## In3GaP4 [P-43m]
DFT-PBE results
bulk modulus: 63 GPa